First-principles data

With r2SCAN molecular dynamics, we obtain for the recoil ejection of Br from the surface of pristine Mo(110) after an uptake of 10.7 Br atoms nm⁻² (kick along the outward normal to the Br atom, which has 1 Br-Mo bond to the surface and is outermost, 0.84 nm² cell at 0 K, one trajectory after a recoil of 2.502 eV) (remark: the fragment may still share charge with the slab where its flight was stopped) a rise of the Br (at 23.08 fs) of 0.55 Å, a rise of the Br (at 43.15 fs) of 1.00 Å, a rise of the Br (at 69.83 fs) of 1.54 Å, a rise of the Br (at 100.22 fs) of 2.07 Å, a rise of the Br (at 128.87 fs) of 2.51 Å and a rise of the Br (at 164.87 fs) of 3.02 Å.